With r2SCAN, we obtain for Zr4SiCN4 (space group R3m) a bulk modulus B0 of 248 GPa.

With r2SCAN+rVV10, we obtain for Pb2CdS3 (space group C2/m) a bulk modulus B0 of 66 GPa.

With r2SCAN, we obtain for Ho2ZrRe2Si3 (space group Cmcm) a bulk modulus B0 of 135 GPa.

With r2SCAN, we obtain for MnNi2 (space group I41/amd) a bulk modulus B0 of 174 GPa.

With r2SCAN, we obtain for Sc3ZrN4 (space group Cmmm) a bulk modulus B0 of 226 GPa.

Calculations on příbramite (copper antimony diselenide) with r2SCAN yield a bulk modulus B0 of 43 GPa.

Calculations on PbBi15Mg8Te32 (space group Cm) with r2SCAN+rVV10 yield a bulk modulus B0 of 34 GPa.

Calculations on cobalt(III) oxide (space group Pbcn) with r2SCAN+U yield a bulk modulus B0 of 280 GPa.

With r2SCAN+rVV10, we obtain for SiI2 (space group Pnma) a bulk modulus B0 of 13 GPa.

Calculations on ordered Zr0.2Ti0.8N (space group I4/m) with PBEsol yield a bulk modulus B0 of 288 GPa.

With r2SCAN, we obtain for WTeSe (space group Pnnm) a bulk modulus B0 of 31 GPa.

With r2SCAN, we obtain for Mn2TiGe (space group Fm-3m) a bulk modulus B0 of 95 GPa.